First-principles data

We ran HSE06 ΔSCF on r²SCAN geometries on an In atom (neighbours O at 2.02, 2.07, 2.12, 2.13 and 2.64 Å; nearest metal Zn at 3.03 Å; 2.85 Å from the defect) at interstitial H (charge +1; as a hydroxyl; nearest metals Ga at 2.3 Å, Ga at 2.3 Å, Zn at 2.5 Å, In at 2.9 Å and In at 3.0 Å) in low-density non-crystalline InGaZnO4 (mass density 5.53 g/cm³) (remark: not checked against measurements; a learned potential made the glass; includes a lasting rearrangement of the glass; without the cell's charged background, about 0.2 eV higher per unit of positive charge) and found that its In 3d chemical shift in binding energy, referenced to the average of all In sites in the defect-free film is 0.04 eV.